First-principles data

ordered Ga0.5Al0.5As0.5Sb0.5 in R3m, No. 160
functional: DFT (PBE)
atomic volume: 27 Å³/atom

MoReS3Se in P3m1, No. 156
functional: PBE+D3(BJ)
E_f: -0.6 eV per atom

In5P2As3 in Imm2, -1% biaxial strain in the (010) plane
functional: GFN1-xTB (tight binding)
remark: without LO-TO splitting
highest phonon wavenumber at q = 0 (without LO–TO splitting): 346 1/cm

InGaAlP3 in P3m1
functional: GFN1-xTB (tight binding)
remark: without LO-TO splitting
highest phonon wavenumber at q = 0 (without LO–TO splitting): 388 1/cm

beta-Si3N4 in P63/m, at 6 GPa
functional: DFT (PBEsol)
calculated E_gap: 4.2 eV
measured: Si3N4 (amorphous) at ambient pressure: band gap 5.0 eV (approximate value)

ordered Ba0.5Ca0.5FBr in R3m, No. 160
functional: PBEsol0
calculated E_gap: 6.7 eV

w-BN
functional: DFT (PBEsol)
softest optical mode frequency at q = 0 (negative if unstable): 468.6 1/cm
average high-frequency dielectric constant: 4.644
measured: BN (phase not stated): electronic permittivity 4.5 (optical dielectric constant)

ordered CdS0.6Se0.4 in Cm, No. 8, +3% equibiaxial strain in (001), other strain components zero
functional: r2SCAN meta-GGA
hole effective mass (harmonic mean over directions): 0.299 m_0

TiWSe4 in P-6m2, No. 187
functional: rev-vdW-DF2
E_f: -0.8 eV per atom

SbB3N4 in Imm2
functional: GFN1-xTB (tight binding)
remark: without LO-TO splitting
highest phonon wavenumber at q = 0 (without LO–TO splitting): 1600 1/cm

SnFe2PbO6 in R3, No. 146
functional: DFT (PBE)
maximum local spin moment: 3.931 μB

Au3AgO8 in Amm2, No. 38
functional: PBE+D3(BJ)
ρ: 8.457 g/cm^3
mean nearest-neighbor separation: 2.000 Å
a: 10.64 Å
b: 3.086 Å
unit-cell edge length c: 9.887 Å
Au-site bond length averaged over the 4 nearest neighbours: 2.028 Å